LuSbBi (C2, no. 5)
functional: DFT (PBEsol)
enthalpy of formation: -0.56 eV atom⁻¹

HfN (P63/mmc), +0.8% uniaxial strain along [0001]
functional: DFT (PBEsol)
remark: doubtful
⟨vF⟩: 6.457 10⁵ m/s